Simulation summary

At the MS2 level, WSiC$_{2}$ [Pmc2$_{1}$, orthorhombic] shows a density of states N(E) averaged over approximately E$_{F}$ ± 0.2 eV of 0.294 states/eV per atom.

According to MS0, Ru$_{5}$NiCo$_{2}$ [I4/mmm, tetragonal] has a density of states N(E) averaged over approximately E$_{F}$ ± 0.2 eV of 1.062 states/eV per atom, an electron spin polarization in an energy window around E$_{F}$ of -7.72 % and a largest local spin magnetic moment μ$_{spin}$ of 1.415 μB.

According to DFT (r2SCAN), InLa$_{7}$ [Fm$\bar{3}$m, cubic] has a density of states N(E) averaged over approximately E$_{F}$ ± 0.2 eV of 1.343 states/eV per atom, a Hill shear modulus of 15.08 GPa, a Young's modulus (Voigt–Reuss–Hill average) of 38.59 GPa, an elastic constant C$_{11}$ of 38.33 GPa, an elastic constant C$_{12}$ of 24.55 GPa and an elastic constant C$_{44}$ of 25.30 GPa.

According to r2SCAN+SOC, Ti3WPd2 [Cmmm] (at 4.5 GPa) has a density of states N(E) averaged over approximately E$_{F}$ ± 0.2 eV of 0.887 states/eV per atom.

At the DFT (PBEsol) level, Ru$_{3}$Fe [C2/m, monoclinic] (remark: not the ground state) shows a density of states N(E) averaged over approximately E$_{F}$ ± 0.2 eV of 1.209 states/eV per atom, a Fermi-surface average of v$_{F}$ of 4.056 10⁵ m/s, an electron spin polarization in an energy window around E$_{F}$ of -10.10 %, a Hill shear modulus of 179.0 GPa, a Young's modulus (Voigt–Reuss–Hill average) of 435.8 GPa and a largest local spin magnetic moment μ$_{spin}$ of 1.524 μB.

At the hybrid DFT (HSE06) level, Ta$_{4}$CP$_{2}$N [P$\bar{3}$m1, trigonal] shows a density of states N(E) averaged over approximately E$_{F}$ ± 0.2 eV of 0.359 states/eV per atom.

At the DFT (r2SCAN) level, CuBa$_{2}$ [Amm2, orthorhombic] shows a density of states N(E) averaged over approximately E$_{F}$ ± 0.2 eV of 0.856 states/eV per atom, a Fermi-surface average of v$_{F}$ of 3.433 10⁵ m/s, a polarization-averaged intraband plasma energy of 2.857 eV and a ρ$_{0λ}$ averaged over transport directions of 25.89 10⁻¹⁶ Ω m².

According to DFT (r2SCAN), PtRhWV [Pmmm, orthorhombic] (+4.5% shear strain between [100] and [001]) has a density of states N(E) averaged over approximately E$_{F}$ ± 0.2 eV of 0.523 states/eV per atom, a Fermi-surface average of v$_{F}$ of 5.903 10⁵ m/s, an energy relative to the unstrained structure of 16.47 meV per atom and a shear stress τ of 8.232 GPa.

According to r2SCAN+SOC, Cd$_{3}$SnSeTe$_{3}$ [R3m, rhombohedral] has a density of states N(E) averaged over approximately E$_{F}$ ± 0.2 eV of 0.020 states/eV per atom.

According to r2SCAN+rVV10+SOC, Y$_{2}$TeS [R$\bar{3}$m, rhombohedral] has a density of states N(E) averaged over approximately E$_{F}$ ± 0.2 eV of 0.330 states/eV per atom and a Fermi-surface average of v$_{F}$ of 3.857 10⁵ m/s.

At the r2SCAN+SOC level, LaSi$_{3}$ [Pmmn, orthorhombic] shows a density of states N(E) averaged over approximately E$_{F}$ ± 0.2 eV of 0.418 states/eV per atom.

At the DFT (r2SCAN) level, InAu$_{2}$Y$_{3}$ [P4/mmm, tetragonal] (+2% biaxial strain in the (100) plane) shows a density of states N(E) averaged over approximately E$_{F}$ ± 0.2 eV of 0.589 states/eV per atom, an energy relative to the unstrained structure of 6.269 meV per atom and an average in-plane normal stress (+ tensile, − compressive) of 2.123 GPa.